compound; case; functional; minimum Si–Cl distance between central atom and ligand [Å]; longest center-to-ligand Si–Cl distance [Å]; d(Si–N) [Å]; smallest angle subtended at silicon by two bonded chlorine atoms [deg]; widest angle at silicon between two Si–Cl bonds [deg]; narrowest Cl–Si–N angle [deg]
gaseous SiCl3(NEtMe); name: trichloro(ethylmethylamino)silane; ωB97X-D3(BJ); 2.030; 2.044; 1.683; 106; 109; 110